Formula & Symmetry & Method & Remark & net spin moment [μB/atom] \\
\hline
orthorhombic CoMoB & Pnma & r2SCAN & - & 0.0 \\
CuGeC & P-3m1 & r2SCAN & - & 0.0 \\
Gd2Zn2O5 & C2221 & r2SCAN & - & 0.0 \\
triclinic GeS₃ & P1 & r2SCAN+rVV10 & - & 0.0 \\
orthorhombic Cu₂LuLaO₆ & Pmn2₁ & r2SCAN+U & - & 0.0 \\
rhombohedral Mn₈Ti₃Sc & R3m & r2SCAN & - & 0.6 \\
tetragonal AlCu₉Li₄As₂Cl₂ & P4mm & r2SCAN & - & 0.0 \\
orthorhombic Rh₂NiSb₃ & Pnma & r2SCAN+rVV10 & - & 0.0 \\
hexagonal Mn₃SrO₄ & P6₃mc & r2SCAN+U & - & 0.0 \\
CaFeO2 & P21/m & r2SCAN+U & - & 0.0 \\
CrTa2O7 & I-4m2 & r2SCAN & the magnetic order is undecided & 0.2 \\
monoclinic WRuO₄N & C2/m & r2SCAN+rVV10 & - & 0.0 \\